First-principles data

Formula & System & Method & Remark & Result \\
\hline
Si vacancy with added 3 H near the interface of SiO2 on the polar faces of 4H-SiC & 0.7 Å into the 4H-SiC from interface 1, the Si face, (0001), of 4H-SiC against SiO2 & HSE06 & one site in one model; this method missed its lab check & isotropic C$\bar{1}$3 hyperfine parameter of the atom with the largest spin population, charge 0 93.5 MHz \\
(C_O + H) near the a-SiO$_{2}$/a-InGaZnO$_{4}$ interface (model 2) & 3.7 Å into the amorphous InGaZnO4 from interface 1 & HSE06 & one site in one model; this method missed its lab check & isotropic C$\bar{1}$3 hyperfine parameter of the atom with the largest spin population, charge +2 44.0 MHz \\
a Si vacancy near the interface of Al2O3 on 4H-SiC(0001) & 4.0 Å into the 4H-SiC from interface 2, the C face, (000-1), of 4H-SiC against Al2O3, at a site bonded to 4 C & HSE06 & one site in one model; the defect moves or rebonds away from this site; involves a charge that breaks a bond of the interface's own; this method missed its lab check & isotropic C$\bar{1}$3 hyperfine parameter of the atom with the largest spin population, charge -3 127.3 MHz \\